DFT results

r²SCAN+rVV10 on r²SCAN geometries predicts that an extra Na atom in borophosphosilicate glass with 3 B and 2 P per 14 Si (EF at midgap) (remark: not checked against measurements; the glass is a bond-switching model) has a preferred charge state of 1 e.
DD-PBE0 gives F_O in a-InGaZnO₄ (cooling rate 270 K/ps) (fourfold-coordinated O site, originally 1.83 Å from Ga, 2.02 Å from Zn, 2.14 and 2.21 Å from two In, Fermi level at the bottom of the conduction band, ½F₂ and ½O₂ as references) (remark: a learned potential made the glass; not checked against measurements; one site in one model; includes a lasting rearrangement of the glass) an energy of formation for charge state -1 of 0.75 eV.
r²SCAN molecular dynamics gives one impact of a neutral 4 eV Xe atom on adsorbate-free Pt(111) (incident axis tilted 45° from the surface normal, two top-layer Pt atoms 1.09 and 1.00 Å off axis, slab T = 0 K, depth from the top host atom (+ below, − above)) (remark: one trajectory, not a mean) a PE gain (t = 148.6 fs) of 1.82 eV, a PE gain (t = 178.6 fs) of 1.08 eV, a PE gain (t = 214.6 fs) of 1.14 eV, a PE gain (t = 250.6 fs) of 1.00 eV, a PE gain (t = 322.6 fs) of 0.73 eV and a PE gain (t = 358.6 fs) of 0.61 eV.
HSE06 (partly with r²SCAN force constants) + T-matrix and Boltzmann transport gives the C(Sb) defect in aluminium antimonide (1×10²⁰ cm⁻³ of defects in the -1 charge state, neglecting phonon-carrier scattering) (remark: the same calculation in r2SCAN missed its lab check on dopants that give free carriers; the defect's scattering is probably a little low) a LTC at room temperature with a 20 nm boundary MFP of 3.96 W m-1 K-1, a LTC at room temperature with a 100 nm boundary MFP of 7.90 W m-1 K-1 and a LTC at room temperature with a 1000 nm boundary MFP of 15.6 W m-1 K-1.